Computed values

Q: What does r²SCAN on r²SCAN+rVV10 geometries give for a surface Ru atom (bonded to 2 H and 9 Ru, and to C of the adsorbate; 0.1 Å above the adsorbate-free surface's top heavy atom) beside reacted C2H2 (turned into C2H3 (with H from the slab, on Ru)) on Ru(0001) fully covered with fcc-site H (coverage 0.99 per nm²) (remark: other products may be lower)?
A: The Q_Bader of Ru (ground state) is 0.26 e and the Bader charge of Ru with the core hole (hole charge included) is -0.08 e.